First-principles data

a-Ga2O3, O atom (bonded to 3 Ga; 2.56 Å from the defect) at an O vacancy (charge 0; the missing O was bonded to 4 Ga; nearest metals Ga at 2.0 Å, Ga at 2.1 Å, Ga at 2.3 Å, Ga at 2.3 Å and Ga at 3.1 Å) / HSE06 on r2SCAN geometries (remark: such values missed their lab check; a learned potential made the glass) / ¹⁷O QCC (C_Q) 5.60 MHz
vacant O site with 2 additional H near the a-HfO2/a-SiO2 interface (model #2), in the amorphous HfO2, 0.3 Å away from interface 1 / DFT-HSE06 (remark: one site in one model; a metastable level; the passivant doesn't stay bonded at the defect; includes a wider rearrangement of the stack; an unsure charge correction; its depth differs with its charge; this method missed its lab check) / defect level (+3/+2) above E_V of a-HfO2 1.12 eV
amorphous InGaZnO4 of low density (4.75 g/cm³), mean spectrum of 8 random O atoms, defect-free, quenched sample 6, 1 eV broadening, energy scale calibrated to ZnO's measured peak / r2SCAN with a full core hole (remark: not checked against measurements; a learned potential made the glass) / peak absorption cross section at the oxygen K edge (1st peak out of 2) 0.87 Mb / σ_abs at O K-edge peak 2 of 2 0.71 Mb
rhenium (Re) in P6_3/mmc, suspended 0.45 nm diameter [2-1-10]-oriented nanowire, 3-atom repeat unit, axial transport at 300 K / RPBE on rescaled r2SCAN geometries (remark: not checked against measurements; functionals differ widely on its moments) / ballistic conductance for a Fermi level shift of -0.2 eV 3.90 G₀ / ballistic conductance for a Fermi level shift of -0.1 eV 4.14 G₀ / ballistic conductance for a Fermi level shift of +0.1 eV 3.99 G₀ / ballistic conductance for a Fermi level shift of +0.2 eV 3.68 G₀